Calculated properties

With DFT (r2SCAN), we obtain for hydrogen interstitial (H_i) in amorphous In-Si oxide with In:Si = 14:1 (152-atom supercell, sample 6) (remark: a learned potential made the glass; not checked against measurements) a mean energy over all O sites, relative to the most stable form found (charge +1) of 0.91 eV and a standard deviation of the energy over all O sites (charge +1) of 0.45 eV.